Task: estimate the HISS result for CdSc2ZrO in P4/mmm.
Answer: density of states within about 0.2 eV of the Fermi level 0.463 states/eV per atom

Task: estimate the r²SCAN result for ScNb2Si in P4/mmm (on the lattice of ScNb2Al).
Answer: mean distance to the nearest neighbour 2.836 Å and mean distance from the Si site to its 12 nearest neighbours 2.974 Å

Task: estimate the r²SCAN+rVV10 result for ordered SnS1.5Te0.5 in No. 156 (on the lattice of Zr2S3Te).
Answer: mean distance to the nearest neighbour 2.643 Å and mean distance from the Sn site to its first shell of neighbours 2.597 Å

Task: estimate the HSE06+D3(BJ) result for Zr4Ta4Se3S in I4mm (on the lattice of Ti4Ta4Se3S).
Answer: calculated band gap 0.00 eV